DFT results

[PBE0-D3(BJ)//ωB97X-D3(BJ)] the gas-phase dissociative ionization e⁻ + TaF5(AsH3) → TaF5 + AsH3⁺ + 2 e⁻ (remark: not checked against measurements): thermochemical threshold at 0 K = 10.14 eV
[r2SCAN meta-GGA] O interstitial in low-density amorphous InGaZnO4 (5.53 g/cm³), at a site where it rests at charge 0 as a peroxide ion, with O bonded to Zn at 1.89 Å, In at 2.10 Å, and O bonded to Ga at 1.88 Å, Zn at 2.13 Å (remark: a learned potential made the glass; not checked against measurements, and a related check on crystals missed; a single hole may be bound too weakly; one site in one model; includes a lasting rearrangement of the glass): U_eff = -0.16 eV
[r2SCAN meta-GGA] Pca2₁ ZrO2 with 3.12% Pb on cation sites, compensated by vacancies on 1.56% of O sites, zero stress, one Zr31PbO63 special quasirandom structure (SQS) (remark: not checked against measurements): mean high-frequency relative permittivity = 5.09
[r2SCAN meta-GGA] non-crystalline Ga2O3, O atom (bonded to 3 Ga; 3.45 Å from the defect) at interstitial H (charge -1; as a hydroxyl; nearest metals Ga at 2.4 Å, Ga at 2.5 Å, Ga at 2.5 Å, Ga at 2.6 Å and Ga at 2.7 Å) (remark: such values missed their lab check; a learned potential made the glass; metals trap two of the electrons, and in HSE06 such forms are almost never as stable as charge +1; includes a lasting rearrangement of the glass): ¹⁷O NMR quadrupolar coupling parameter C_Q = -3.92 MHz, quadrupolar asymmetry = 0.71
[ωB97M-V//ωB97X-D3(BJ)] gas-phase dissociative electron attachment e⁻ + Rh(MeCp) → Rh + MeCp⁻ (remark: not checked against measurements; a ground state's spin is unsure; an atom's spin-orbit lowering may be too small): thermochemical threshold at 0 K = 1.59 eV
[LAK on r2SCAN geometries] a-InGaZnO (In:Ga:Zn = 1:3:2), 12 In atoms, no defects, quench #7 (remark: such values missed their lab check, which had only other elements; a learned potential made the glass): average absolute nuclear quadrupole coupling constant C_Q of ¹¹⁵In across all sites = 215 MHz, average absolute nuclear quadrupole coupling constant (C_Q) of ¹¹⁵In for the 7 sites with 5-fold oxygen coordination = 221 MHz, average absolute nuclear quadrupole coupling constant (C_Q) of ¹¹⁵In for the 3 sites with 6-fold oxygen coordination = 239 MHz
[DD-r2SCAN] α-quartz SiO2 (P3221), Tc on Si's site, in its lowest form at each charge (remark: not checked against measurements): relaxation volume of the defect with charge +1, electron chemical potential at the VBM = 3.3 Å³, V_rel (q = +1, EF = CBM) = 24.0 Å³
[LAK on r2SCAN geometries] amorphous ternary oxide containing gallium and zinc in a mole ratio of 1 to 2, Ga atom (bonded to 5 O; to 4 O without the defect; 3.68 Å from the defect) at interstitial H (charge -1; as H on metal; nearest metals Ga at 1.6 Å, Zn at 1.8 Å, Zn at 2.8 Å, Ga at 2.9 Å and Ga at 2.9 Å) (remark: such values missed their lab check; a learned potential made the glass; usually not the lowest form at this charge): ⁷¹Ga quadrupole coupling C_Q (eQV_zz/h) = 15.6 MHz
[r2SCAN+rVV10] otherwise H-terminated 4H-SiC(0001) with bilayer steps, reaction Al(CH3)3(g) → Al(CH3)2* + CH3* (dissociative adsorption; Al(CH3)2 goes to the C atom and CH3 to the Si atom) at an atom of a step's edge and a top atom bonded to it (bare C and bare Si), 2.62 nm² simulation cell: d_Al-C (new bond, final state) = 2.02 Å, d_C-Si (new bond, final state) = 1.88 Å
[r2SCAN+rVV10//rev-vdW-DF2] an adlayer of SiH3 on Si-terminated IrSi(011) (axes b < a < c), 1.57 nm² cell (remark: not checked against measurements): adsorbate formation energy averaged over the layer, 2.5 nm⁻², with chemical potentials set by SiH4(g) and H2(g) = -1.61 eV, adsorbate formation energy averaged over the layer, 3.8 nm⁻², with chemical potentials set by SiH4(g) and H2(g) = -1.51 eV, adsorbate formation energy averaged over the layer, 5.1 nm⁻², with chemical potentials set by SiH4(g) and H2(g) = -1.45 eV, adsorbate formation energy averaged over the layer, 7.6 nm⁻², with chemical potentials set by SiH4(g) and H2(g) = -1.01 eV, adsorbate formation energy averaged over the layer, 8.9 nm⁻², with chemical potentials set by SiH4(g) and H2(g) = -0.82 eV, adsorbate formation energy averaged over the layer, 10.2 nm⁻², with chemical potentials set by SiH4(g) and H2(g) = -0.67 eV
[B2GP-PLYP-D3(BJ)//ωB97X-D3(BJ)] the gas-phase ion-pair formation e⁻ + WF2Cl2 → WF2Cl⁺ + Cl⁻ + e⁻ (remark: not checked against measurements; a ground state's spin is unsure): thermochemical threshold at 0 K = 8.58 eV
[HSE06 on r2SCAN+rVV10 geometries] rock-salt AlN doped with 41.7 at.% Cr (cation basis), zero stress, one Al28Cr20N48 special quasirandom structure (SQS) (remark: this method missed its lab check; an electronic state is unsure): calculated VBM–CBM gap (counting any defect levels) = 1.98 eV